Calculated properties

Crystal & Symmetry & System & Theory & Remark & Result \\
\hline
near-interface Si dangling-bond defect backed by one Si and two O in SiO$_2$ on Si(110) & - & 1.4 Å into the amorphous SiO2 from interface 1, total charge 0, reaction: Si• + HF → Si-F + H & HSE06 & one path at one site in one model; the released atom ends up bonded, not free; more than one step, with one saddle converged; not checked against measurements & forward barrier 0.21 eV; reverse barrier 1.32 eV \\
a-InGaZnO$_4$ (low density, 5.24 g/cc) & - & O atom (of those within 4 Å) whose 1s level changes most at interstitial H (charge -1) & HSE06 on r2SCAN geometries & such values missed their lab check; a learned potential made the glass; some sites aren't minima in HSE06; some sites include a lasting rearrangement of the glass; most sites probably have a lower form & size of the quadrupole coupling C_Q of ¹⁷O (mean over 32 sites) 4.14 MHz; size of the quadrupole coupling C_Q of ¹⁷O (lowest of 32 sites) 1.40 MHz; size of the quadrupole coupling C_Q of ¹⁷O (highest of 32 sites) 5.86 MHz; scatter (1σ) of the size of the quadrupole coupling C_Q of ¹⁷O (over 32 sites) 1.11 MHz; size of the quadrupole coupling C_Q of ¹⁷O (mean over the 4 sites where it's bonded to 2 Ga and 1 Zn) 5.16 MHz; size of the quadrupole coupling C_Q of ¹⁷O (mean over the 4 sites where it's bonded to 1 Ga and 2 Zn) 4.14 MHz \\
amorphous In-Ga-Zn oxide (In:Ga:Zn = 10:1:1) & - & In atom (bonded to 5 O; to 6 O without the defect; 2.55 Å from the defect) at interstitial H (charge -1; as a hydroxyl; nearest metals In at 2.6 Å, In at 2.6 Å, In at 2.8 Å, In at 2.9 Å and In at 3.0 Å) & r2SCAN & such values missed their lab check, which had only other elements; a learned potential made the glass; it may ionize in a larger cell; metals trap two of the electrons, and in HSE06 such forms are almost never as stable as charge +1; includes a lasting rearrangement of the glass & quadrupole coupling C_Q of ¹¹⁵In -140 MHz; field-gradient asymmetry η 0.53 \\
cubic CoSi$_2$ & Fm$\bar{3}$m, no. 225 & randomly distributed O interstitials, 2.9 defects per 100 lattice sites, static lattice, directionally averaged & PBEsol + Kubo-Greenwood & not checked against measurements & residual resistivity 28.2 μΩ cm; residual resistivity per defect concentration 9.7 μΩ cm per % of sites \\
amorphous Ga-Zn mixed oxide with a molar Ga-to-Zn ratio of 1:2 & - & O atom (bonded to 3 Ga and 1 Zn; to 3 Ga without the defect; 2.80 Å from the defect) at interstitial H (charge -1; as H on metal; nearest metals Ga at 1.6 Å, Zn at 1.8 Å, Zn at 2.8 Å, Ga at 2.9 Å and Ga at 2.9 Å) & LAK on r2SCAN geometries & such values missed their lab check; a learned potential made the glass; usually not the lowest form at this charge & quadrupole coupling C_Q of ¹⁷O 2.58 MHz \\
gas-phase dissociative electron attachment e⁻ + AuMe(CO) → AuMe⁻ + CO & - & - & r2SCAN-D4//ωB97X-D3(BJ) & not checked against measurements & thermochemical threshold energy at 0 K 1.03 eV \\
methylated a-SiO$_2$ representing SiOCH, with surface densities of 2.8 nm⁻² for Si-CH$_3$ and 1.4 nm⁻² for OH & - & inhibitor layer of acetylacetone (enol) (bound by Hacac + OH* → C5H7O2* + H2O), lateral cell area: 1.45 nm² & optB88-vdW//r2SCAN+rVV10 & r2SCAN+rVV10 missed its lab check on layers' densities and losses; another form might fill its gaps; one patch of a glass that a learned potential made; the slab may have a lower form; this layer may not form & saturation coverage (until sites run out or further molecules gain over 0.8 eV less than the first) 0.7 molecules per nm² \\
a-Si$_3$N$_4$ with 4.3 NH$_2$/nm² and 4.3 NH/nm² & - & reaction N-[C3H7Cl2Si]* + HfCp(NMe2)3 → N-Hf(C5H5)(NMe2)2* + [C3H7Cl2Si]NMe2 (HfCp(NMe2)3 = (cyclopentadienyl)tris(dimethylamido)hafnium) at a full inhibitor layer of trichloro(propyl)silane (bound by Si(nPr)Cl3 + H* → SiC3H7Cl2* + HCl; 2.6 per nm²), in-plane cell area 1.16 nm², pressure of the gas 10 Pa & transition-state theory on ωB97M-V//r2SCAN+rVV10 & not checked against measurements; from a constrained structure, not a true saddle; its edge-sharing tetrahedra may be unusually reactive; one patch of a glass that a learned potential made; the final products' energy is unknown; the slab has a lower form; with estimated vibrations & log10 of the net rate per site in s⁻¹, ignoring competing reactions (150 °C) -77.5; log10 of the net rate per site in s⁻¹, ignoring competing reactions (250 °C) -63.5; log10 of the net rate per site in s⁻¹, ignoring competing reactions (350 °C) -54.0 \\
CH$_2$CNH on the silicon-terminated IrSi(011) surface, Miller index referred to axes b < a < c & - & - & detailed balance with unit sticking on r2SCAN+rVV10//rev-vdW-DF2 & the same calculation in rev-vdW-DF2 missed its lab check on binding energies & log10 of the desorption rate constant in s⁻¹ (200 °C) -11.6; log10 of the desorption rate constant in s⁻¹ (300 °C) -6.3; log10 of the desorption rate constant in s⁻¹ (400 °C) -2.6 \\
clean Ge(100)-p(2×2) surface with asymmetric dimers & - & C atom (in CH3AlCl; bonded to 3 H and Al) of reacted AlMe2Cl (split into CH3AlCl (on Ge) and CH3 (on Ge)), coverage = 0.78/nm2 & HSE06 ΔSCF on r2SCAN+rVV10 geometries & its lab check passed, but had no case like this; other products may be lower & core-level C 1s binding energy (from the vacuum level of the adsorbate-free surface, calibrated to one measured line) 287.74 eV \\
gas-phase reaction Ni(acac)2 → Ni(acac) + acac & - & acac: acetylacetonate & a collision-limit estimate on CCSD(T)//PBE0-D3(BJ) with Lindemann falloff & not checked against measurements; a ground state's spin is unsure & log10 of an upper bound on the rate constant in s⁻¹ (300 °C, in 100 Pa of N2) -12.8 \\
amorphous oxide with a metal composition of In:Ga:Zn = 2:2:1 & - & 98 O atoms, quenched, defect-free, sample ID 1 & r2SCAN with semicore states & such values missed their lab check; a learned potential made the glass & mean size of the quadrupole coupling C_Q of ¹⁷O (over all) 4.10 MHz; mean size of the quadrupole coupling C_Q of ¹⁷O (over the 60 bonded to 3 metals) 5.01 MHz; mean size of the quadrupole coupling C_Q of ¹⁷O (over the 38 bonded to 4 metals) 2.66 MHz \\
gaseous NOI & - & name: iodooxonitrogen & CCSD(T)//ωB97X-D3(BJ) & not checked against measurements & vertical ionization energy 9.64 eV; adiabatic ionization energy 9.19 eV; vertical electron affinity 1.44 eV; adiabatic electron affinity (the anion is in loosely held pieces) 2.44 eV \\
reaction of NH$_2$OH, via its O atom, with the SiO$_2$ cluster model Si(OSiH$_3$)$_2$(OH)-OSiH$_3$ that breaks the Si–O bond in aqueous solution & - & 3 extra explicit H2O, [etchant] = 1 M, associative pathway & ωB97M-V/SMD//B3LYP-D4 & this method missed its lab check & electronic energy of the product complex relative to the separated reactants -16.7 kJ/mol \\
interstitial oxygen in amorphous gallium zinc oxide (Ga:Zn = 1:5) & - & charge -2, as an oxide ion, with O bonded to Zn at 1.90 Å, Zn at 1.97 Å, Zn at 1.99 Å & r2SCAN & a learned potential made the glass & highest harmonic wavenumber of the defect's atoms, with the host held 565 cm-1; Bader charge of that O -1.29 e \\
otherwise H-covered Si(001)-2×1, with its top two layers of Ge & - & reaction Cl* + H* → HCl(g) (recombinative desorption) at neighbouring atoms of two dimers in one row (Ge-Cl and Ge-H), 2.36 nm² slab cell & RPBE//r2SCAN+rVV10 & not checked against measurements & reaction energy (to the separated products) 1.70 eV; reaction energy (to the adsorbed products, before desorption) 1.69 eV; desorption energy of the gaseous product 0.00 eV \\
the gas-phase reaction Co(vtms)(CO)2(NO) → Co(vtms)(CO)(NO) + CO & - & vtms: vinyltrimethylsilane & ωB97M-V//PBE0-D3(BJ) & this method missed its lab check; the functionals disagree widely; spin-contaminated & bond dissociation enthalpy at 298 K 77.7 kJ/mol; Gibbs energy of reaction at 298 K and 1 bar 31 kJ/mol; Gibbs energy of reaction at 500 K and 1 bar -2 kJ/mol; Gibbs energy of reaction at 700 K and 1 bar -34 kJ/mol \\
gas-phase reaction TiEt(NMe2)3 → Ti(NMe2)3 + Et & - & - & a collision-limit estimate on ωB97M(2)//PBE0-D3(BJ) & not checked against measurements & log10 of an upper bound on the high-pressure rate constant in s⁻¹ (200 °C) -9.1; log10 of an upper bound on the high-pressure rate constant in s⁻¹ (300 °C) -4.1; log10 of an upper bound on the high-pressure rate constant in s⁻¹ (400 °C) -0.6 \\
C15 CsBi$_2$ & - & at the r2SCAN equilibrium geometry & r2SCAN+SOC & without dispersion, so weakly bound layers or chains may lie too far apart & mean Fermi velocity 7.74 ×10⁵ m/s \\
interstitial metal atom, Ni, in organosilicate low-k dielectric (SiCOH) with [CH3]/[Si] = 2/3 & - & averaged over the lowest-energy site in each cell & r2SCAN+rVV10 on r2SCAN geometries & not checked against measurements; the glass is a bond-switching model & transition level above valence band (+2/+1) 1.14 eV; transition level above valence band (+1/0) 3.40 eV; transition level above valence band (0/-1) 5.21 eV \\
CH$_3$NH$_2$(ads) → CH$_2$NH$_2$(ads) + H(ads) on the Mo(110) surface & - & - & optB88-vdW//rev-vdW-DF2 & not checked against measurements & reaction energy (each species adsorbed separately) -0.46 eV \\
the reaction Ti(CH3)I3* + H* → TiI3* + CH4* on Al-terminated Al3Ti(110) & - & - & rev-vdW-DF2 & a lower path, on which other bonds change too, may exist & Ti-C distance in the transition state (breaking bond) 2.33 Å; C-H distance in the transition state (forming bond) 1.56 Å; magnitude of the transition state's imaginary frequency (rigid slab) 931 cm-1; net Bader charge on the adsorbate in the transition state -1.45 e; zero-point correction to the forward barrier -0.02 eV \\
cubic Sc2O3 & Ia-3 & interstitial Si & r2SCAN & - & distance from the Si atom to its nearest neighbour, O (charge +4) 1.62 Å; distance from the Si atom to its nearest neighbour, O (charge +2) 1.70 Å; distance from the Si atom to its nearest neighbour, O (charge 0) 1.69 Å; distance from the Si atom to its nearest neighbour, O (charge -1) 1.69 Å; distance from the Si atom to its nearest neighbour, O (charge -2) 1.71 Å \\
gaseous OsO⁻ & - & quartet, anion of: osmium monoxide & r2SCAN-D4//ωB97X-D3(BJ) & the doublet is spin-contaminated, so the true gap may differ much & electronic energy of the doublet relative to the quartet 0.40 eV \\
polar orthorhombic (Pca21) HfO2 with N on 3.12% of the anion sites and F on 3.12% of the anion sites & - & stress-free, Hf32O60N2F2 cell, single domain, axis 1 the long one and 3 along the polarization as counted from fluorite & r2SCAN+rVV10 & - & clamped-ion piezoelectric constant e33 0.59 C/m²; internal-strain part of the piezoelectric constant e33 -1.71 C/m²; clamped-ion elastic constant C33 456 GPa \\
amorphous In-Ga mixed oxide with a molar In-to-Ga ratio of 1:2 & - & metal with a share of the trapped electrons at interstitial H (charge -1; with two electrons trapped on metals) & HSE06 ΔSCF on r2SCAN geometries & not checked against measurements; a learned potential made the glass; some sites may ionize in a larger cell; most sites include a lasting rearrangement of the glass; most sites are probably less stable than at charge +1 & scatter (1σ) of the core-level In 3d binding-energy shift (over 12 sites where that is In) 0.42 eV \\
6-atom Sn cluster on the bare α-Al$_2$O$_3$(0001) surface & - & unreacted on the surface & r2SCAN+rVV10 & this method missed its lab check; the flat form isn't level & energy of the heaped or upright form less the flat-lying form -0.44 eV \\
amorphous Ta2O5 with 4.7 OH per nm² & - & dichlorobis(cyclopentadienyl)hafnium adsorbed, 1.27 nm² cell & r2SCAN+rVV10 & one patch of a glass that a learned potential made; the slab has a lower form & shortest distance from the molecule's Cl to the surface's H 2.14 Å; net Bader charge of the adsorbed molecule 0.08 e \\
V_Si near the interface of Si$_{0.75}$Ge$_{0.25}$ grown pseudomorphically on Si(001) & - & d = 2.0 Å into Si from interface 1, 4 bonded Si neighbours & HSE06 & one site in one model; one charge is only metastable; a nearby site is lower; a lower state of another sort isn't counted; this method missed its lab check & vertical level above valence band of Si0.75Ge0.25 (charge +2 to +1) -0.07 eV; relaxation energy after the vertical transition (charge +2 to +1) 0.17 eV; mass-weighted displacement ΔQ between the charge states (+2/+1) 4.6 amu^½ Å \\
zinc-blende InAs & F-43m & vacancy on In's site, charge -3 & HSE06 & from a small supercell, whose images affect the defect strongly; a lower structure may have been missed; this charge state may not be the stable one & distance from the vacant site to As (the 4 nearest As) 2.30 Å \\
CH3C(C)CH2 adsorbed on Al/Ni-terminated NiAl(110) & - & - & rev-vdW-DF2 & this method missed its lab check & formation energy (against CH4(g) and H2(g)) 4.31 eV \\
Ni2ZnGe & Fm-3m & (111) top surface, current along [10-1], single crystal with fully diffuse surfaces & r2SCAN + a Boltzmann size-effect model & not checked against measurements; its bulk resistivity comes from a calculation that missed its lab check & square-wire resistivity at 295 K (5 nm wide) 29.9 μΩ cm; square-wire resistivity at 295 K (10 nm wide) 22.1 μΩ cm; square-wire resistivity at 295 K (20 nm wide) 18.1 μΩ cm \\